With r2SCAN+U, we obtain for rhombohedral Cu3ZnO6H6Cl2 (space group R-3m, no. 166) a magnitude of C_Q(Cl) of 5.33 MHz and a highest Cl NQR frequency of 2.67 MHz.
With r²SCAN, we obtain for monoclinic MoTiSb4 (space group Cm, no. 8) a magnitude of C_Q(Mo) of 3.76 MHz and a highest Mo NQR frequency of 1.03 MHz.
Calculations on monoclinic MnK2Br4Cl2 (space group C2/m, no. 12) with r2SCAN+U+rVV10 yield a magnitude of C_Q(Mn) of 11.2 MHz, a highest Mn NQR frequency of 3.36 MHz, a V_zz at the Br nucleus of 40.7 ×10²¹ V/m², a Br-site field-gradient asymmetry parameter of 0.07, a magnitude of C_Q(Br) of 304 MHz and a highest Br NQR frequency of 152 MHz.
With r²SCAN, we obtain for trigonal IrGaBaO6 (space group P312, no. 149) a magnitude of C_Q(Ga) of 25.6 MHz, a highest Ga NQR frequency of 12.9 MHz, a V_zz at the O nucleus of 9.40 ×10²¹ V/m², an O-site field-gradient asymmetry parameter of 0.29, a magnitude of C_Q(O) of 5.82 MHz and a highest O NQR frequency of 1.72 MHz.
Calculations on monoclinic Cu2BiBa2S5 (space group C2/m, no. 12) with r²SCAN yield a magnitude of C_Q(Bi) of 37.9 MHz, a highest Bi NQR frequency of 6.16 MHz, a V_zz at the Cu nucleus of 5.70 ×10²¹ V/m², a Cu-site field-gradient asymmetry parameter of 0.46, a magnitude of C_Q(Cu) of 30.3 MHz and a highest Cu NQR frequency of 15.7 MHz.
With r²SCAN, we obtain for tetragonal SnGaMg (space group I4mm, no. 107) a magnitude of C_Q(Ga) of 8.05 MHz, a highest Ga NQR frequency of 4.02 MHz, a V_zz at the Sn nucleus of -5.46 ×10²¹ V/m² and a Sn-site field-gradient asymmetry parameter of 0.00.
With r²SCAN, we obtain for orthorhombic TiCu2SrS4 (space group I222, no. 23) a magnitude of C_Q(Cu) of 42.4 MHz, a highest Cu NQR frequency of 21.2 MHz, a V_zz at the Ti nucleus of 1.57 ×10²¹ V/m², a Ti-site field-gradient asymmetry parameter of 0.12, a magnitude of C_Q(Ti) of 9.39 MHz and a highest Ti NQR frequency of 2.01 MHz.
With r2SCAN+rVV10, we obtain for Cs2AgAlCl6 (space group P-3m1) a magnitude of C_Q(Cl) of 17.3 MHz and a highest Cl NQR frequency of 9.24 MHz.
Calculations on tetragonal Rh4La2GeAs3 (space group P-4m2, no. 115) with r²SCAN yield a magnitude of C_Q(Ge) of 44.2 MHz and a highest Ge NQR frequency of 7.36 MHz.
Calculations on tetragonal VSrH2O (space group I4/mcm, no. 140) with r²SCAN yield a magnitude of C_Q(V) of 5.85 MHz, a highest V NQR frequency of 1.25 MHz, a V_zz at the O nucleus of 3.77 ×10²¹ V/m², an O-site field-gradient asymmetry parameter of 0.00, a magnitude of C_Q(O) of 2.34 MHz and a highest O NQR frequency of 0.701 MHz.
Calculations on rhombohedral CoUH6 (space group R-3m, no. 166) with r²SCAN yield a magnitude of C_Q(H) of 0.065 MHz and a highest H NQR frequency of 0.057 MHz.
With r²SCAN, we obtain for rhombohedral Al2Mo3Nb3 (space group R32, no. 155) a magnitude of C_Q(Mo) of 7.81 MHz, a highest Mo NQR frequency of 2.34 MHz, a V_zz at the Al nucleus of 0.07 ×10²¹ V/m², an Al-site field-gradient asymmetry parameter of 0.00, a magnitude of C_Q(Al) of 0.237 MHz and a highest Al NQR frequency of 0.071 MHz.
Calculations on hexagonal InMgSc (space group P-62m, no. 189) with r²SCAN yield a magnitude of C_Q(Mg) of 1.28 MHz and a highest Mg NQR frequency of 0.363 MHz.
With r2SCAN+U, we obtain for monoclinic CoCuNaO4 (space group P2/m, no. 10) a magnitude of C_Q(Cu) of 2.17 MHz, a highest Cu NQR frequency of 1.14 MHz, a V_zz at the Co nucleus of -0.62 ×10²¹ V/m², a Co-site field-gradient asymmetry parameter of 0.74, a magnitude of C_Q(Co) of 6.28 MHz and a highest Co NQR frequency of 1.27 MHz.
Calculations on hexagonal Zn3IrNi2La3 (space group P-62m, no. 189) with r²SCAN yield a magnitude of C_Q(Ni) of 21.3 MHz, a highest Ni NQR frequency of 10.7 MHz, a V_zz at the Zn nucleus of 3.42 ×10²¹ V/m², a Zn-site field-gradient asymmetry parameter of 0.17, a magnitude of C_Q(Zn) of 10.1 MHz and a highest Zn NQR frequency of 3.01 MHz.
Calculations on tetragonal OsRb2Br5Cl (space group I4mm, no. 107) with r2SCAN+rVV10 yield a magnitude of C_Q(Cl) of 31.5 MHz and a highest Cl NQR frequency of 15.8 MHz.
With r²SCAN, we obtain for tetragonal Ti2SrBa2O7 (space group I4/mmm, no. 139) a magnitude of C_Q(Sr) of 4.29 MHz, a highest Sr NQR frequency of 0.714 MHz, a V_zz at the Ti nucleus of -2.48 ×10²¹ V/m², a Ti-site field-gradient asymmetry parameter of 0.00, a magnitude of C_Q(Ti) of 14.8 MHz and a highest Ti NQR frequency of 3.18 MHz.
Calculations on Ti2CuAl (space group P4/mmm) with r²SCAN yield a magnitude of C_Q(Cu) of 21.6 MHz, a highest Cu NQR frequency of 10.8 MHz, a V_zz at the Al nucleus of -2.16 ×10²¹ V/m², an Al-site field-gradient asymmetry parameter of 0.00, a magnitude of C_Q(Al) of 7.66 MHz and a highest Al NQR frequency of 2.30 MHz.
With r²SCAN, we obtain for Ti3CuAl3Ge2 (space group P-62m) a magnitude of C_Q(Cu) of 4.90 MHz, a highest Cu NQR frequency of 2.45 MHz, a V_zz at the Al nucleus of -0.94 ×10²¹ V/m², an Al-site field-gradient asymmetry parameter of 0.60, a magnitude of C_Q(Al) of 3.33 MHz and a highest Al NQR frequency of 0.942 MHz.
Calculations on hexagonal InNi2Mg (space group P63/mmc, no. 194) with r²SCAN yield a magnitude of C_Q(Ni) of 0.676 MHz, a highest Ni NQR frequency of 0.338 MHz, a V_zz at the In nucleus of -8.83 ×10²¹ V/m², an In-site field-gradient asymmetry parameter of 0.00, a magnitude of C_Q(In) of 165 MHz and a highest In NQR frequency of 27.5 MHz.
With r2SCAN+rVV10, we obtain for monoclinic MgICl (space group C2/m, no. 12) a magnitude of C_Q(I) of 63.1 MHz, a highest I NQR frequency of 16.7 MHz, a V_zz at the Cl nucleus of -3.75 ×10²¹ V/m², a Cl-site field-gradient asymmetry parameter of 0.55, a magnitude of C_Q(Cl) of 7.41 MHz and a highest Cl NQR frequency of 3.89 MHz.
Calculations on trigonal MgGeWO6 (space group P-31c, no. 163) with r²SCAN yield a magnitude of C_Q(Ge) of 0.614 MHz, a highest Ge NQR frequency of 0.102 MHz, a V_zz at the W nucleus of 16.2 ×10²¹ V/m², a W-site field-gradient asymmetry parameter of 0.00, a V_zz at the O nucleus of 4.39 ×10²¹ V/m² and an O-site field-gradient asymmetry parameter of 0.83.
Calculations on triclinic C16H12BrNO2 (space group P-1, no. 2) with r2SCAN+rVV10 yield a magnitude of C_Q(Br) of 616 MHz and a highest Br NQR frequency of 308 MHz.
Calculations on CsLaHgTe3 (space group Cmcm) with r2SCAN+rVV10 yield a magnitude of C_Q(La) of 21.4 MHz and a highest La NQR frequency of 4.57 MHz.
With r²SCAN, we obtain for cubic GaV6Sb (space group Pm-3, no. 200) a magnitude of C_Q(Ga) of 0.852 MHz, a highest Ga NQR frequency of 0.432 MHz, a V_zz at the Sb nucleus of 0.54 ×10²¹ V/m², a Sb-site field-gradient asymmetry parameter of 0.27, a magnitude of C_Q(Sb) of 7.12 MHz and a highest Sb NQR frequency of 2.11 MHz.
Calculations on double perovskite CrSr2SbO6 (space group C2/m, no. 12) with r2SCAN+U yield a magnitude of C_Q(Cr) of 0.636 MHz, a highest Cr NQR frequency of 0.362 MHz, a V_zz at the Sb nucleus of 0.60 ×10²¹ V/m², a Sb-site field-gradient asymmetry parameter of 0.96, a magnitude of C_Q(Sb) of 7.85 MHz and a highest Sb NQR frequency of 2.09 MHz.
With r²SCAN, we obtain for hexagonal Al3IrSr2 (space group P63/mmc, no. 194) a magnitude of C_Q(Al) of 9.78 MHz and a highest Al NQR frequency of 2.86 MHz.
With r2SCAN+rVV10, we obtain for monoclinic LaBaI5 (space group P21/m, no. 11) a magnitude of C_Q(La) of 21.8 MHz and a highest La NQR frequency of 4.58 MHz.
Calculations on tetragonal Pt3MgBa2Ge4 (space group P-4m2, no. 115) with r²SCAN yield a magnitude of C_Q(Mg) of 0.802 MHz and a highest Mg NQR frequency of 0.240 MHz.
Calculations on Sc2MgRh (space group Immm) with r²SCAN yield a magnitude of C_Q(Mg) of 5.47 MHz, a highest Mg NQR frequency of 1.55 MHz, a V_zz at the Rh nucleus of -19.7 ×10²¹ V/m² and a Rh-site field-gradient asymmetry parameter of 0.26.
Calculations on Ti3Co2Al (space group P4/mmm) with r²SCAN yield a magnitude of C_Q(Al) of 2.48 MHz and a highest Al NQR frequency of 0.743 MHz.
With r2SCAN+U, we obtain for orthorhombic CrCoO4 (space group Cmcm, no. 63) a magnitude of C_Q(Cr) of 5.72 MHz and a highest Cr NQR frequency of 3.16 MHz.